Simulation summary

Task: estimate the r2SCAN result for PbHfN₂ in P4/nmm, #129.
Answer: ε_elec from r2SCAN 11.54

Q: What does r2SCAN give for LaCdSbO in P4/nmm, #129?
A: The ε_elec from r2SCAN is 10.28.

Task: estimate the r2SCAN result for Tl₃SbS₃ in R3m, #160.
Answer: ε_elec from r2SCAN 9.05

Q: What does r2SCAN give for KNaC2 in Pnma?
A: The ε_elec from r2SCAN is 2.68.

Q: What does r2SCAN give for TlCdO₂Cl in C2/m, #12?
A: The ε_elec from r2SCAN is 4.77.

Task: estimate the r2SCAN result for GaSeBr in Pmn2₁, #31.
Answer: ε_elec from r2SCAN 4.90

Task: estimate the r2SCAN result for Ra2BaUO6 in Fm-3m.
Answer: ε_elec from r2SCAN 3.99

Task: estimate the r2SCAN result for YOI in P4/nmm, #129.
Answer: ε_elec from r2SCAN 4.46

Q: What does r2SCAN give for BeCN₂ in Cm, #8?
A: The ε_elec from r2SCAN is 3.53.

Task: estimate the r2SCAN result for GaOCl in Pca2₁, #29.
Answer: ε_elec from r2SCAN 2.85

Q: What does r2SCAN give for NaZnP in P6₃/mmc, #194?
A: The ε_elec from r2SCAN is 7.89.

Q: What does r2SCAN give for ZnGa2Te4 in I-42m?
A: The ε_elec from r2SCAN is 9.31.

Q: What does r2SCAN give for Ca₃In₂Te₄ in P-3m1, #164?
A: The ε_elec from r2SCAN is 9.32.

Task: estimate the r2SCAN result for rock-salt SrTe in Fm-3m.
Answer: ε_elec from r2SCAN 5.37

Task: estimate the r2SCAN result for Zn₂Al₂TaN₅ in Cmc2₁, #36.
Answer: ε_elec from r2SCAN 5.63

Task: estimate the r2SCAN result for cubic CsK₂Sb.
Answer: ε_elec from r2SCAN 6.09